Calculated properties

Q: What does hybrid DFT (HSE06) give for a single Si vacancy in the near-interface region of Si4O5N2 on (001)-oriented Si (0.6 Å into the Si from interface 2, at a site bonded to 2 O + 2 Si) (remark: one site in one model; one charge is only metastable; includes a wider rearrangement of the stack; the carrier is trapped on other atoms nearby; its rebonding leaves an atom further out short of a bond; this method missed its lab check)?
A: The ΔQ = (Σ m_i ΔR_i²)^½ between charge states +2 and +1 is 2.2 amu^½ Å.

Q: What does RPBE on r2SCAN geometries give for an extra Zr atom in amorphous Ti42C17N41 (relaxed from the largest voids, mean over sites) (remark: the same calculation in r2SCAN missed its lab check; a learned potential made the glass; other atoms move most in some hops; single hops understate the barrier to diffusion)?
A: The saddle-point solution energy of the lowest-barrier hop vs. bulk Zr is -0.34 eV.